First-principles data

We ran r²SCAN+U on monoclinic BaV2O14H2Se4 (space group P21/c) and found that its on-site magnetic moment m_V is 0.72 Bohr magnetons.